Calculated properties

At the transition-state theory on HSE06-D3(BJ)//r²SCAN+rVV10 level, methanesulfonic acid adsorbed on amorphous SiO₂ with 4.1 OH/nm² (1.45 nm² cell, gas at 10 Pa) (remark: not checked against measurements; one patch of a glass that a learned potential made; the slab has a lower form) shows a log10 of the equilibrium fractional coverage of the molecular (non-dissociated) precursor state at 250 °C, ignoring its reactions of -1.9.
At the transition-state theory on optB88-vdW//r²SCAN+rVV10 level, bis(2,4-dimethylpentadienyl)ruthenium adsorbed on a full inhibitor layer of butanethiol (bound by BuSH → C4H9S* + ½ H2; 5.7 per nm²), less one molecule per cell, on bare ruthenium(0001) (1.57 nm² cell, gas at 10 Pa) (remark: not checked against measurements; with estimated vibrations) shows a log10 of the equilibrium fractional coverage of the molecular (non-dissociated) precursor state at 250 °C, ignoring its reactions of -7.5.